Task: estimate the spin-polarised G0W0 from r2SCAN (with PBEsol+U's spin-orbit coupling added) result for CuMnO<sub>2</sub> [C2/m, monoclinic].
Answer: splitting of the conduction edge between the spins by G0W0 from r2SCAN with spin-orbit coupling 0.00 eV, band gap by G0W0 from r2SCAN with spin-orbit coupling 1.56 eV and margin from the conduction edge up to the lowest empty d level by G0W0 from r2SCAN with spin-orbit coupling 0.00 eV

Q: What does spin-polarised G0W0 from r2SCAN (with PBEsol+U's spin-orbit coupling added) give for cuprous chromite [P6<sub>3</sub>/mmc, hexagonal]?
A: The splitting of the conduction edge between the spins by G0W0 from r2SCAN with spin-orbit coupling is 0.00 eV, the band gap by G0W0 from r2SCAN with spin-orbit coupling is 2.75 eV and the margin from the conduction edge up to the lowest empty d level by G0W0 from r2SCAN with spin-orbit coupling is 0.00 eV.